First-principles data

Q: What does GGA-PBEsol give for CaGe3 (I4/mmm, tetragonal)?
A: The formation energy from the elements is -0.34 eV per atom.

Q: What does SevenNet-l3i5 (machine-learned potential) give for Ge5Si (P-62m, hexagonal)?
A: The formation energy from the elements is 0.01 eV per atom.

Q: What does mBEEF give for HfTa2Si2 (P4/mbm, tetragonal)?
A: The formation energy from the elements is -0.58 eV per atom.

Task: estimate the GAM result for Cd2Ge2P3As (C2, monoclinic).
Answer: formation energy from the elements -0.02 eV per atom

Q: What does rVV10 give for a sheet of Zr2TiTe6 (C2/m) (1 layer)?
A: The formation energy from the elements is -0.64 eV per atom.

Q: What does r²SCAN give for Mn7As3P (Amm2)?
A: The formation energy from the elements is -0.32 eV per atom.

Q: What does PBEsol+D3(BJ) give for MgZn2HgSTe3 (Pm, monoclinic) (remark: doubtful: it includes the strain energy of another functional's geometry)?
A: The formation energy from the elements is -0.44 eV per atom.

Q: What does GGA-PBEsol give for Hf2Zr2CoRuSi4 (Cm, monoclinic)?
A: The formation energy from the elements is -0.94 eV per atom.

Task: estimate the HSE result for SrGa2Al (Pnma, orthorhombic) (remark: doubtful: it includes the strain energy of another functional's geometry).
Answer: formation energy from the elements -0.44 eV per atom

Task: estimate the r²SCAN result for a sheet of Ta2NbMo2S10 (Cm) (1 layer) (remark: doubtful: it includes the strain energy of another functional's geometry).
Answer: formation energy from the elements -1.12 eV per atom

Task: estimate the GGA-PBEsol result for Sr2Pt2GaAl (Ibam, orthorhombic).
Answer: formation energy from the elements -0.81 eV per atom

Task: estimate the SevenNet-l3i5 (machine-learned potential) result for Co8FeRu5Ni2 (I-42m, tetragonal).
Answer: formation energy from the elements 0.09 eV per atom

Q: What does rev-vdW-DF2 give for ScO (R-3m) (remark: doubtful: it includes the strain energy of another functional's geometry)?
A: The formation energy from the elements is -3.09 eV per atom.

Q: What does PET-OMat-S (machine-learned potential) give for Hf3VAl2C2 (P3m1)?
A: The formation energy from the elements is -0.63 eV per atom.

Task: estimate the BEEF-vdW result for Hf2Zr2Ni3As8 (P-4m2, tetragonal) (remark: doubtful: it includes the strain energy of another functional's geometry).
Answer: formation energy from the elements -0.66 eV per atom

Task: estimate the TPSS result for Sc3Pd2Ga4 (P-6, hexagonal) (remark: doubtful: it includes the strain energy of another functional's geometry).
Answer: formation energy from the elements -0.80 eV per atom